DFT results

Cu2CdTiS4 (I-42m, No. 121), under biaxial strain of -0.75% in the (110) plane by PBEsol => calculated E_gap 0.64 eV
rock-salt NaH by PBE => calculated E_gap 3.76 eV
Li4ZrTiSi2O10 (P4mm, No. 99), under biaxial strain of +1.2% in the (001) plane by HSE06 => calculated E_gap 5.05 eV
Sr3Au2 (R-3), +3.38% shear strain between [0001] and [11-20] by PBE => calculated E_gap 0.00 eV